Calculated properties

We ran PBEsol on Sc2Al3N5 (Imm2) (remark: doubtful) and found that its electron effective mass is 0.81 m_e.